Within r²SCAN+rVV10 with dielectric-dependent hybrid r²SCAN band edges, F-43m CdTe(100) on F-43m AgI(100), fit 2 (remark: not checked against measurements) is found to have a valence band offset ΔE$_v$ (positive if lower in the substrate) of 0.17 eV and a conduction band offset ΔE$_c$ (positive if lower in the substrate) of -1.18 eV.
Within r²SCAN+rVV10 with HSE06 band edges, TiO$_2$(100) (P4$_2$/mnm) deposited on cubic ZnS(110) is found to have a valence band offset ΔE$_v$ (positive if lower in the substrate) of -1.73 eV and a conduction band offset ΔE$_c$ (positive if lower in the substrate) of -1.76 eV.
orthorhombic Y$_3$TaO$_7$(010) deposited on cubic SrN$_2$O$_6$(100) was studied in r²SCAN+rVV10 with HSE06 band edges, where its valence band offset ΔE$_v$ (positive if lower in the substrate) equals 2.74 eV and its conduction band offset ΔE$_c$ (positive if lower in the substrate) equals 2.02 eV.
Within r²SCAN+rVV10 with HSE06 band edges, cubic Sc$_4$C$_3$(100) deposited on tetragonal ZnP$_2$(001) is found to have a valence band offset ΔE$_v$ (positive if lower in the substrate) of 1.36 eV and a conduction band offset ΔE$_c$ (positive if lower in the substrate) of 0.21 eV.
tetragonal BaWO$_4$(001) deposited on stannite Ag$_2$ZnSnS$_4$(001) was studied in r²SCAN+rVV10 with HSE06 band edges, where its valence band offset ΔE$_v$ (positive if lower in the substrate) equals -2.98 eV and its conduction band offset ΔE$_c$ (positive if lower in the substrate) equals 1.91 eV.
Cmc21 Zn2PN3(100) on F-43m AlSb(110) was studied in r²SCAN+rVV10 with HSE06 band edges, where its valence band offset ΔE$_v$ (positive if lower in the substrate) equals -1.59 eV and its conduction band offset ΔE$_c$ (positive if lower in the substrate) equals 1.07 eV.
cubic InAs(110) deposited on tetragonal CdZnTe$_2$(112) [zincblende (110)] was studied in r²SCAN+rVV10 with HSE06 band edges (remark: not checked against measurements), where its valence band offset ΔE$_v$ (positive if lower in the substrate) equals 0.08 eV and its conduction band offset ΔE$_c$ (positive if lower in the substrate) equals -1.16 eV.
Within r²SCAN+rVV10 with dielectric-dependent hybrid r²SCAN band edges, I-42d ZnGeAs2(100) on F-43m ZnSe(100), fit 2 (remark: not checked against measurements) is found to have a valence band offset ΔE$_v$ (positive if lower in the substrate) of 1.53 eV and a conduction band offset ΔE$_c$ (positive if lower in the substrate) of -0.24 eV.
Within r²SCAN+rVV10 with HSE06 band edges, orthorhombic FeP$_2$(101) deposited on orthorhombic CaZrO$_3$(010) is found to have a valence band offset ΔE$_v$ (positive if lower in the substrate) of 2.69 eV and a conduction band offset ΔE$_c$ (positive if lower in the substrate) of -1.33 eV.
tetragonal InGaAs$_2$(001) [zincblende (100)] deposited on cubic InAs(100), fit 4 was studied in r²SCAN+rVV10 (remark: not checked against measurements), where its valence band offset ΔE$_v$ (positive if lower in the substrate) equals 0.11 eV and its conduction band offset ΔE$_c$ (positive if lower in the substrate) equals 0.31 eV.
Within r²SCAN+rVV10, F-43m GaP(111)B on F-43m GaAs(111)A, fit 3 (remark: not checked against measurements) is found to have a valence band offset ΔE$_v$ (positive if lower in the substrate) of -0.45 eV and a conduction band offset ΔE$_c$ (positive if lower in the substrate) of 0.40 eV.
R-3 ZnPdF6(01-12) on Fm-3m Li2O(111) was studied in r²SCAN+rVV10 with HSE06 band edges, where its valence band offset ΔE$_v$ (positive if lower in the substrate) equals -2.15 eV and its conduction band offset ΔE$_c$ (positive if lower in the substrate) equals -4.92 eV.